BaFeO6Sc2 (space group No. 148) | r2SCAN+SOC | largest atomic spin magnetic moment 1.850 μ_B | magnitude of the largest atomic orbital magnetic moment 0.005 μ_B
ordered Mo0.5W0.5Al5 (space group No. 149) | EAM (force field) | cell volume per atom 17.0 Å³ per atom
ordered Sr0.5Ca0.5Ti2O4 (space group No. 38) | MACE-MPA-0 (machine-learned potential) | lowest zone-centre optic mode frequency (negative when imaginary) 109.0 cm⁻¹
AgAl3Ti (space group No. 156), at 20 GPa | PET-MAD-S 1.6 (machine-learned potential) | cell volume per atom 15.4 Å³ per atom
Al5Rh4Ti (space group No. 123) | PET-OMAD-S (machine-learned potential) | cell volume per atom 13.7 Å³ per atom
CoFeMnPt (space group No. 44) | DFT-PBEsol | formation energy -0.07 eV atom⁻¹
Ga4MnO8Zn (space group No. 216), +1% biaxial strain in the (111) plane | DFT-PBEsol | cell volume per atom 10.7 Å³ per atom
Ce4IrS2Se (space group No. 10) | DFT-PBEsol | average DOS within approximately ±0.2 eV of the Fermi level 3.069 states/eV per atom | spin polarisation in the vicinity of the Fermi level 51.26 % | largest atomic spin magnetic moment 0.487 μ_B
CaLaNi2Si4 (space group Amm2) | PET-OMat-S (machine-learned potential) | cell volume per atom 17.5 Å³ per atom
LaNaO6Pb2 (space group No. 123) | PBEsol+D3(BJ) | calculated energy band gap 0.00 eV
Ga10La2Ni (space group No. 139), +3% biaxial strain in the (100) plane | DFT-r2SCAN | average DOS within approximately ±0.4 eV of the Fermi level 0.255 states/eV per atom | mean biaxial stress (tension positive) 3.606 GPa
Al2Cu3Ir2Nb (space group No. 156) | TM (remark: doubtful: it includes the strain energy of another functional's geometry) | formation energy -0.20 eV atom⁻¹